Cl3NaSn (No. 161); r2SCAN+rVV10; cell volume per atom 28 Å³/atom
Al4LiPd2 (No. 166), wavelength: 800, thickness: 10; PBEsol, for the best-conducting or the mean polarisation (remark: above a zero of ε1 at 2.21 eV that is too damped to count); lowest plasmon excitation energy (polarization-averaged or polarized along the best-conducting direction) 15.85 eV
AgCsSe (No. 129); r2SCAN+rVV10, harmonic; RMS displacement of Ag along one axis at 298 K (r2SCAN) 0.191 Å
CsHf2Zr4As3Te6 (C2/m); r2SCAN; cell volume per atom 32 Å³/atom